Simulation summary

Experiment gives LiF (Fm-3m) a C44 of 62.8 GPa (cubic, single crystal, 298 K). Calculations on LiF (space group Fm-3m) with RPBE yield a stiffness matrix element C33 of 87.5 GPa, a stiffness matrix element C44 of 56.4 GPa and a stiffness matrix element C66 of 56.4 GPa.